Q: What does hybrid DFT (HSE06) give for BaNiZn2 in R3m (remark: without LO-TO splitting)?
A: The highest phonon wavenumber at q = 0 (without LO–TO splitting) is 204 cm-1.

Q: What does SG4 give for I2KTl in R3m (+3% uniaxial deformation along [11-20]) (remark: without LO-TO splitting)?
A: The highest phonon wavenumber at q = 0 (without LO–TO splitting) is 104 cm-1.

Task: estimate the DFT (PBEsol) result for CdCu4 in I4/m (remark: without LO-TO splitting).
Answer: highest phonon wavenumber at q = 0 (without LO–TO splitting) 208 cm-1

Q: What does rVV10 give for methane (CH4) in I-43m (remark: without LO-TO splitting)?
A: The highest phonon wavenumber at q = 0 (without LO–TO splitting) is 3066 cm-1.

Q: What does DFT (r2SCAN) give for AuGaMgY in F-43m (+1% uniaxial deformation along [110]) (remark: without LO-TO splitting)?
A: The highest phonon wavenumber at q = 0 (without LO–TO splitting) is 213 cm-1.

Task: estimate the DFT (r2SCAN) result for C38-type AlGeMn (remark: without LO-TO splitting).
Answer: highest phonon wavenumber at q = 0 (without LO–TO splitting) 357 cm-1

Q: What does rVV10 give for HfSe3Te3Zr2 in P3m1 (pressure: 1.5 GPa) (remark: without LO-TO splitting)?
A: The highest phonon wavenumber at q = 0 (without LO–TO splitting) is 234 cm-1.

Task: estimate the PET-OMAD-S (machine-learned potential) result for CuPt-ordered InAs0.5Sb0.5 (remark: without LO-TO splitting).
Answer: highest phonon wavenumber at q = 0 (without LO–TO splitting) 202 cm-1